Simulation summary

[GGA-PBEsol] La₂ZnPtO₆ (No. 14) (remark: without LO-TO splitting): highest optical phonon frequency at Γ = 627 1/cm
[GGA-PBEsol] Zr₂CoIn₈ (No. 123) (remark: without LO-TO splitting): highest optical phonon frequency at Γ = 212 1/cm
[PET-MAD-S 1.6 (machine-learned potential)] BaYPb (No. 139) (remark: without LO-TO splitting): highest optical phonon frequency at Γ = 146 1/cm
[SevenNet-l3i5 (machine-learned potential)] Ca₂Pb₃O₈ (No. 12) (remark: without LO-TO splitting): highest optical phonon frequency at Γ = 515 1/cm